MnFe2Pd9 (P4/mmm) was studied in GGA-PBE, where its heat of formation equals -0.15 eV atom⁻¹.